DFT results

* Cs2SeS [Pmc21, #26]: r2SCAN+rVV10 enthalpy of formation -1.2 eV/atom
* Si: silicon with 2 B and 1 Pt added, and 1 Si removed, in charge state −2, structure b0d39d: PBEsol ΔE vs. initial structure 0.01 eV
* Ni3Ag4Ge [P-3], (0001) surface, no spin: r2SCAN+rVV10 surface energy γ 1.2 J m-2
* SiO2: α-quartz with 1 B and 2 N added, and 1 O and 1 Si removed, structure b20e2f: PBEsol ΔE vs. initial structure -1.26 eV
* SiC: 4H-SiC with 2 Cl and 1 H added, in charge state +2, structure 8b9cc8: PBEsol ΔE vs. initial structure -0.76 eV
* GaGe14VO32 [Cm]: r2SCAN+rVV10 rigidity modulus 139 GPa, Young's modulus E 350 GPa
* CeThN3H [P3m1]: r2SCAN+rVV10 average volume per atom 13 Å³/atom
* Tl3AsS3 [R3m, #160]: a search for surface states (r2SCAN+rVV10) calculated portion of the bandgap spanned by surface states 0.00 eV, calculated band gap narrowing due to occupied surface states 0.00 eV, calculated band gap narrowing due to unoccupied surface states 0.00 eV